β-Si3N4(0001) with 6.0 NH2 and 6.0 NH per nm², band of the antisymmetric N-H stretch of weakly hydrogen-bonded NH2 bonded to Hf and Si (the lower in wavenumber of 2 such; one mode per cell) at the reacting site after the step N-H* + N-Hf(NH2)3* → (N)2Hf(NH2)2* + NH3 (earlier: HfCl4 binds at N-H and loses Cl as HCl, then NH3 replaces the grafted group's Cl with NH2, releasing HCl (three times)), 1.5 nm² cell; rev-vdW-DF2 (remark: the product may have lower forms); average bond length for the stretching mode: 1.029 Å
Ni on Si's site near the interface of pseudomorphic Si0.75Ge0.25 on Si(001), 2.1 Å into the Si0.75Ge0.25 from interface 1, at a site bonded to 4 Si; TASK (remark: one site in one model; one charge is only metastable); (+1/0) charge transition level above the VBM of Si0.75Ge0.25: -0.18 eV
SiO2 on the polar planes of Al0.25Ga0.75N, Al atom (bonded to 4 N at 1.80 to 1.91 Å; 1.8 Å from the defect's centre; 1.4 Å into the Al0.25Ga0.75N from the interface at the N face (000-1) of Al0.25Ga0.75N) at an N dangling bond (backed by two Al and one Ga) (charge -1; 1.1 Å into the Al0.25Ga0.75N from the interface at the N face (000-1) of Al0.25Ga0.75N) in a stack; HSE06 (remark: one small model of the interface); net charge on Al from ground-state IAO population analysis: 1.08 e
cubic gallium monoarsenide, vacancy-mediated iron diffusion on the gallium sublattice, path: the lowest for long-range travel, charge -3; HSE06; migration barrier: 2.00 eV
a-In–Ga–Zn–O with cation ratio In:Ga:Zn = 2:1:2, Zn atom (bonded to 4 O; 3.79 Å from the defect) at two interstitial H from a split H2 (charge 0; as one H on metal and a hydroxyl; the metals nearest to either H are In at 1.9 Å, Zn at 2.4 Å, Zn at 2.4 Å, Zn at 2.5 Å and Zn at 2.5 Å); HSE06 on r2SCAN geometries (remark: such values missed their lab check; a learned potential made the glass; the sign means little, as η is near 1); C_Q(⁶⁷Zn): -10.0 MHz
surface reaction SiH3N(CH3)2(a) → N(CH3)2(a) + SiH3(a) on NiSi(010) terminated by both Ni and Si atoms (cell with b < a < c); harmonic transition-state theory on optB88-vdW//rev-vdW-DF2 (remark: the same calculation in rev-vdW-DF2 missed its lab check on barriers); base-10 logarithm of the forward reaction rate constant in s⁻¹ at 200 °C: 10.4; base-10 logarithm of the forward reaction rate constant in s⁻¹ at 300 °C: 11.1; base-10 logarithm of the forward reaction rate constant in s⁻¹ at 400 °C: 11.5; log10 of the reactive sticking coefficient at 300 °C: 0.0
the gas-phase silylation Pt(CH3)3Cp + SiH4 → Pt(SiH3)(CH3)2Cp + CH4; PBE0-D3(BJ)//ωB97X-D3(BJ) (remark: not checked against measurements; part of the path wasn't followed, so the barrier may be higher; a lower saddle may exist; one step's saddle wasn't found in DFT); TS enthalpy at 298 K relative to separated reactants (singlet pathway, step 1 of 2): 122.0 kJ mol⁻¹
initially bare Mo(211), after adsorbing 12.4 S per nm², reaction 1/2 S2(g) → S(surface), 0.97 nm² cell; r2SCAN+rVV10 (remark: this method missed its lab check; a rebuilt layer, which a real surface needn't reach; r2SCAN+rVV10's magnetism here may be an artefact); mean energy of reaction for building up this coverage from zero: -2.94 eV; incremental reaction energy, averaged from 8.3 per nm² up to this coverage: -1.84 eV
Ru(0001), with a quarter layer of O in hcp hollows (2×2), surface Ru atom (bonded to O and 9 Ru, and to S of the adsorbate; 1.1 Å below the adsorbate-free surface's top heavy atom; one of 2 alike) beside intact adsorbed SF4, coverage 0.99 per nm²; r2SCAN ΔSCF on r2SCAN+rVV10 geometries (remark: its lab check passed, but had no case like this; at best metastable, as a reacted form is lower; a bond of the surface opens); BE(Ru 3d5/2) relative to the Fermi edge with single-line experimental calibration: 279.98 eV; Ru 3d5/2 CLS relative to the substrate component: -0.01 eV; initial-state part of BE(Ru 3d5/2) − BE(substrate Ru 3d5/2): -0.03 eV; relaxation contribution to the Ru 3d5/2 chemical shift with respect to the substrate peak: 0.02 eV
hydroxylated α-Al2O3(0001), with 15.3 bridging OH per nm², Cl atom (in Cl4W; bonded to W; accepting 2 H bonds from O; one of 4 alike) of the adsorbed product of the step O-H* + WCl5 → O-WCl4* + HCl, coverage 0.73 per nm²; HSE06 ΔSCF on r2SCAN+rVV10 geometries (remark: its lab check passed, but had no case like this; the product may have lower forms); Cl 2p3/2 core ionization energy (relative to the vacuum level of the surface with no adsorbate, calibrated using one experimental peak): 203.34 eV
wolfram (Pm-3n), A15 structure, in shear on (001) along [010], other stresses relaxed; r2SCAN (remark: not checked against measurements); γ_eng at τ_peak: 28 %
amorphous In-Ga-Zn oxide (In:Ga:Zn = 3:1:1), mean spectrum of 8 random O atoms, defect-free, quenched sample 8, 1 eV broadening, energy scale calibrated to ZnO's measured peak; r2SCAN with half a core hole (remark: such values missed their lab check; a learned potential made the glass); O K-edge absorption onset at a cross section of 0.25 Mb: 531.56 eV; centre of gravity of the oxygen K-edge X-ray absorption spectrum over 528–548 eV: 538.59 eV; location of the 1st of 2 maxima in the O K-edge absorption cross-section: 534.9 eV; energy of the 2nd of 2 peaks in the O K-edge XANES: 537.8 eV
thermal ALD of CoSi2 on Co/Si-terminated CoSi2(110) from Co(Me-amd)2, then SiCl4, then H2, doses: 10 Pa for 2 s then 100 Pa for 10 s then 100 Pa for 10 s, with 5 s purges, Me-amd: N,N'-dimethylacetamidinate; a mean-field microkinetic model on r2SCAN+rVV10//rev-vdW-DF2 (worse than guessing on published processes) (remark: this model missed its lab check; the model has no sink for the precursor's carbon, so any that stays limits growth; the precursor may be bound too weakly, as this method favours another spin; self-limited growth, off the film's composition, with solid Si3N4 favoured); net Co loading per cycle at T = 300 °C: 1.2 atoms/nm²; net Si loading per cycle at T = 300 °C: 1.2 atoms/nm²
pristine monoclinic HfO2(001), surface Hf atom (bonded to 6 O; 0.9 Å below the adsorbate-free surface's top heavy atom) beside intact adsorbed Ru(EtCp)2, coverage 0.95 per nm²; HSE06 ΔSCF on r2SCAN+rVV10 geometries (remark: its lab check passed, but had no case like this; the surface is metastable, as it has a lower form; partly dissociated, with a bond stretched by over 18%; a bond of the surface opens; less sure, as electrons probably drifted into a level that the hole pulls down; less sure for a transition metal in a compound); Hf 4f7/2 CLS relative to the substrate component: -0.09 eV
IrAl (Pm-3m), free-standing 5.08 nm thick (110) film, 24 atomic layers, 300 K, current along [1-10]; RPBE on rescaled r2SCAN geometries (remark: not checked against measurements); ballistic conductance per unit width for a Fermi level shift of -0.2 eV: 17.1 G₀/nm; ballistic conductance per unit width for a Fermi level shift of -0.1 eV: 17.4 G₀/nm; ballistic conductance per unit width for a Fermi level shift of +0.1 eV: 19.1 G₀/nm; ballistic conductance per unit width for a Fermi level shift of +0.2 eV: 24.4 G₀/nm
a-In–Ga–Zn–O with cation ratio In:Ga:Zn = 2:1:3, In atom (bonded to 6 O; 3.58 Å from the defect) at interstitial H (charge -1; as H on metal; nearest metals In at 1.9 Å, In at 2.0 Å, In at 3.0 Å, Zn at 3.5 Å and Zn at 3.6 Å); LAK on r2SCAN geometries (remark: such values missed their lab check, which had only other elements; a learned potential made the glass; usually not the lowest form at this charge; includes a lasting rearrangement of the glass); nuclear quadrupole interaction constant C_Q(¹¹⁵In): 151 MHz
added silver atom in sp²-hybridized amorphous BN, mean over cells' lowest sites; r2SCAN (remark: not checked against measurements; the glass is a bond-switching model; the guest binds to a flaw of the glass in some cells; charge or spin leaves the guest in some cells; a charge between them is left out, as it didn't stay on the guest); (-/+) CTL above the VBM: 1.70 eV
atomic I adsorbed on Co/Si-terminated CoSi(100) precovered with 1.3 iPr-amd per nm², 1.56 nm² cell, iPr-amd: N,N'-diisopropylacetamidinate; RPBE//rev-vdW-DF2 (remark: the same calculation in rev-vdW-DF2 missed its lab check on clean surfaces); adsorption energy ΔE_ads (exothermic negative): -1.92 eV
2H-aluminium nitride, aluminum-site iron, net spin 5 μB at charge 0 and 4 μB at charge -1; DD-r2SCAN (remark: such values missed their lab check); vertical photoluminescence energy for electron capture at charge 0: 1.98 eV; vertical defect-to-conduction-band transition energy, initial charge -1: 3.45 eV; vertical emission energy for recombination of a valence band hole with the defect in charge state -1: 3.20 eV; vertical optical ionization energy, hole to the valence band, initial charge state 0: 4.66 eV
MgZnSe2 (P-4m2), magnesium-site lithium, an ordered alloy; r2SCAN+rVV10 with HSE06 band edges (remark: this method missed its lab check); highest stable defect charge state: 1 e; minimum stable charge state: -1 e
gaseous tetrafluoroethylene (C2F4), C atom (bonded to 2 F and C; one of 2 alike), isolated molecule; all-electron r2SCAN ΔSCF on r2SCAN+rVV10 geometries; XPS chemical shift of C 1s vs. C bonded to 4 H in CH4(g): 5.35 eV
bare Ir(111) surface, N atom (bonded to 2 C and Hf, and to Ir of the surface; one of 2 alike) of intact adsorbed HfCp(NMe2)3, coverage 0.98 per nm²; PBEsol ΔSCF on r2SCAN+rVV10 geometries (remark: its lab check passed, but had no case like this; partly dissociated, with a bond stretched by over 18%); BE(N 1s) relative to the Fermi edge with single-line experimental calibration: 398.41 eV
monoclinic Hf0.5Zr0.5O2, space group P21/c, doped with barium (6.25% of cation sites) and containing 3.12% compensating oxygen vacancies, clamped to the polar phase's (111) plane at 0% biaxial strain, in its own lowest orientation, one quasi-random Hf15Zr15Ba2O62 cell; LDA (remark: not checked against measurements); orientationally averaged static dielectric constant, clamped cell: 21.5; clamped out-of-plane static permittivity, long axis ≈55° and twofold axis ≈55° from the film normal, normal within its acute angle: 19.7; mean high-frequency relative permittivity: 5.07; smallest principal component of the clamped static dielectric tensor: 16.8; intermediate principal static dielectric constant at constant strain: 21.4; highest principal static relative permittivity at constant strain: 26.2
surface reaction CF3C(O)CHC(CF)O* → CF2C(O)CHC(CF)O* + F* over η2-CuAl(001) (Al/Cu termination, b < c < a setting); optB88-vdW//rev-vdW-DF2 (remark: not checked against measurements); ΔE_rxn (species adsorbed separately): -1.69 eV